r²SCAN+rVV10 gives the reaction O-AlMe(OiPr)* + OH → O-Al(OH)(OiPr)* + Me (ligand's substitution by a radical; following O-H* + AlMe2(OiPr) → O-AlMe(OiPr)* + CH4; the grafted Al is bonded to one O and one OH of the surface) on α-cristobalite SiO2(101) with 4.9 single silanols per nm² (1.63 nm² cell) (remark: an electron probably moves on adsorption; the saddle may be that of another motion; the surface has already gained unpaired spins) a ZPE correction to the activation barrier, relative to the adsorbed state of 0.00 eV.
r²SCAN predicts that a vacancy on the Si site near the interface of HfO2/SiO2 on Si0.75Ge0.25(001) pseudomorphic to Si (3.1 Å into the Si0.75Ge0.25 from interface 4, the lower (001) face of Si0.75Ge0.25 against SiO2, at a site bonded to 2 Ge + 2 Si, Fermi level at the VBM of Si0.75Ge0.25, against Si) (remark: one site in one model; a nearby site is lower; a lower state of another sort isn't counted; not checked against measurements) has an E_form(q = 0) of 3.53 eV.
r²SCAN gives an Sb atom occupying an Ru site in amorphous Ru37Ta37N26 (site average) (remark: not checked against measurements; a learned potential made the glass; only 1 site gave a value; sites were chosen for an easy hop of the host's atom) an E_b(solute–V_Ru), neighbouring pair, positive for attraction of -0.11 eV.
HISS predicts that a Si dangling bond (backed by three Si, a centre of the Pb family) near the interface of Si(001) surface covered with SiO2 (0.9 Å into the Si from interface 1, total charge 0, reaction: Si-F + H2O → Si-OH + HF) (remark: one path at one site in one model; the reactants have a lower arrangement; the products have a lower arrangement; not checked against measurements) has an energy of reaction (final minus initial state) of 0.07 eV.
BEEF-vdW on rev-vdW-DF2 geometries predicts that an ordered monolayer of the sulfonic acid C18H38O3S (R-SO3H → RSO3* + H*, R = octadecyl, H* on a surface anion) on bare tetragonal SrTiO3(001), TiO2-ended (4.95 molecules per nm², 3 per cell) (remark: this kind of calculation missed its lab check; such changes were mostly too negative) has a change in work function after coating, taken as the vacuum-level step with band bending neglected of -0.31 eV.
r²SCAN predicts that an O atom (bonded to 2 Ga and 1 Zn at 1.84 to 2.07 Å) (the higher in coupling of 2 such) in a-Ga-Zn-O (cation ratio Ga:Zn = 2:1) (quenched structure 5, no defects) (remark: such values missed their lab check; a learned potential made the glass) has a ¹⁷O quadrupolar coupling constant C_Q of 5.45 MHz and an EFG tensor asymmetry of 0.79.
one-shot HSE06 on r²SCAN+rVV10 orbitals and geometries predicts that a free-standing (100) film of 6 cation layers cut from antipolar orthorhombic (Pbca) Hf0.5Zr0.5O2 (indexed on a 10.0 × 5.2 × 5.1 Å cell, Hf and Zr in alternate planes, with 2 NH3 taken up on each face per 27 Å² cell) (remark: not checked against measurements; sensitive to the arrangement of H; the k-mesh can miss a band edge) has an EA (bulk band edge, mean of both faces) of -0.32 eV.
r²SCAN predicts that a Te_As-C_As pair in B3 AlAs (charge 0, Cs symmetry, local vibrational mode: the 2nd highest of 13 found about its light atoms) (remark: further local modes may be missing) has a KE(defect C)/KE(mode) of 0.83, a KE(Al)/KE(mode) for Al at 2.03 Å from defect C (higher ratio of 2 such atoms) of 0.08, a fractional contribution to the mode's kinetic energy from the smaller contributor of 2 aluminum atoms 2.03 Å from the defect's carbon of 0.07 and an angle between ⟨110⟩ and the displacement of the defect C atom of 1 degrees.